First-principles data

| compound | symmetry | system | functional | remark | result |
|---|---|---|---|---|---|
| tetragonal KNaSmTaO5 | P4/nmm, tetragonal | K-site vacancy | r2SCAN with HSE06 band edges | further charges may be stable | number of unpaired electrons in the 0 charge state 1; number of unpaired electrons in the -1 charge state 0.00 |
| orthorhombic LaSb3O9 | Cmcm, orthorhombic | F on the O site, at (0, 0.16, 0.62), Wyckoff 8f | r2SCAN with HSE06 band edges | further charges may be stable | number of unpaired electrons in the +1 charge state 0.00; number of unpaired electrons in the 0 charge state 1 |
| monoclinic TiSnO4 | Cm, monoclinic | Sn-site vacancy, Wyckoff site 2a, x = 0.68, y = 0, z = 0.65 | r2SCAN with HSE06 band edges | - | number of unpaired electrons in the +1 charge state 1; number of unpaired electrons in the 0 charge state 2; number of unpaired electrons in the -1 charge state 1; number of unpaired electrons in the -2 charge state 0.00; number of unpaired electrons in the -4 charge state 0.00 |
| rhombohedral dysprosium oxide fluoride | R-3m, rhombohedral | N on the O site | r2SCAN with HSE06 band edges | further charges may be stable | number of unpaired electrons in the +3 charge state 2; number of unpaired electrons in the +2 charge state 1; number of unpaired electrons in the 0 charge state 1; number of unpaired electrons in the -1 charge state 0.00 |
| tetragonal Cu2GaBS4 | I-4, tetragonal | S-on-B antisite | r2SCAN with HSE06 band edges | - | number of unpaired electrons in the +1 charge state 0.00; number of unpaired electrons in the 0 charge state 1; number of unpaired electrons in the -1 charge state 0.00; number of unpaired electrons in the -2 charge state 1; number of unpaired electrons in the -3 charge state 0.00 |
| rhombohedral TlLuTe2 | R-3m, rhombohedral | F on the Te site | r2SCAN+rVV10 with HSE06 band edges | - | number of unpaired electrons in the +1 charge state 0.00; number of unpaired electrons in the 0 charge state 1 |
| scheelite-type calcium wolframate | - | N on the O site | r2SCAN with HSE06 band edges | - | number of unpaired electrons in the +3 charge state 0.00; number of unpaired electrons in the +2 charge state 1; number of unpaired electrons in the +1 charge state 0.00; number of unpaired electrons in the 0 charge state 1; number of unpaired electrons in the -1 charge state 0.00 |
| rhombohedral Sc6TeO12 | R-3, rhombohedral | Te-site vacancy | r2SCAN with HSE06 band edges | further charges may be stable | number of unpaired electrons in the +4 charge state 0.00; number of unpaired electrons in the +3 charge state 1; number of unpaired electrons in the +2 charge state 0.00; number of unpaired electrons in the +1 charge state 1; number of unpaired electrons in the 0 charge state 0.00; number of unpaired electrons in the -1 charge state 1 |
| trigonal ordered Mg0.5Hg0.5Se | P3m1, trigonal | Se-on-Hg antisite | r2SCAN+rVV10 with HSE06 band edges | further charges may be stable | number of unpaired electrons in the +2 charge state 0.00; number of unpaired electrons in the +1 charge state 1; number of unpaired electrons in the 0 charge state 0.00 |
| zeta-diniobium pentoxide | - | O-site vacancy, at (0.11, 0.45, 0.97), Wyckoff 8f | r2SCAN with HSE06 band edges | further charges may be stable | number of unpaired electrons in the +2 charge state 0.00; number of unpaired electrons in the +1 charge state 1 |
| tetragonal scheelite lutetium orthoniobate | - | O interstitial | r2SCAN with HSE06 band edges | - | number of unpaired electrons in the +2 charge state 0.00; number of unpaired electrons in the +1 charge state 1; number of unpaired electrons in the 0 charge state 0.00; number of unpaired electrons in the -2 charge state 0.00 |
| tetragonal Cu6NbVTe8 | P-42m, tetragonal | Co on the Nb site | r2SCAN+rVV10 with HSE06 band edges | further charges may be stable | number of unpaired electrons in the +1 charge state 1; number of unpaired electrons in the 0 charge state 4; number of unpaired electrons in the -1 charge state 5; number of unpaired electrons in the -2 charge state 4 |
| cristobalite-like germanium(IV) selenide | I-42d, tetragonal | As on the Ge site | r2SCAN+rVV10 with HSE06 band edges | - | number of unpaired electrons in the +1 charge state 0.00; number of unpaired electrons in the 0 charge state 1; number of unpaired electrons in the -1 charge state 0.00 |
| Mo2SeS3 | P3m1 | S on Mo's site, site 1a at 0 0 0 | r2SCAN+rVV10 with HSE06 band edges | further charges may be stable | number of unpaired electrons in the 0 charge state 0.00; number of unpaired electrons in the -1 charge state 1 |
| CuPt-ordered GaAs0.5P0.5 | R3m, rhombohedral | Ga-site vacancy, Wyckoff site 3a, x = 0, y = 0, z = 0 | r2SCAN with HSE06 band edges | further charges may be stable | number of unpaired electrons in the +3 charge state 0.00; number of unpaired electrons in the -1 charge state 0.00; number of unpaired electrons in the -2 charge state 1; number of unpaired electrons in the -3 charge state 0.00 |
| 4H-aluminium nitride | P6_3mc, hexagonal | N-on-Al antisite, Wyckoff site 2a, x = 0, y = 0, z = 0 | r2SCAN with HSE06 band edges | further charges may be stable | number of unpaired electrons in the +2 charge state 0.00; number of unpaired electrons in the +1 charge state 1; number of unpaired electrons in the 0 charge state 0.00; number of unpaired electrons in the -1 charge state 1 |